First-principles data

distorted form of the adsorbate-free c-TaN(100) surface, surface Ta atom (bonded to 3 N, and to N and F of the adsorbate; 0.3 Å above the adsorbate-free surface's top heavy atom) beside reacted NF3 (split into N (on Ta) and 3 × F (on Ta)), coverage 0.65 × 10¹⁴ cm⁻² | r2SCAN+rVV10 (remark: the thin slab distorts; the surface is metastable, as it has a lower form; other products may be lower) | shortest Ta–N bond length: 2.04 Å | maximum Ta–N bond length: 2.80 Å | Ta–N bond length to the adsorbate: 1.83 Å | Ta–F bond length to the adsorbate: 1.88 Å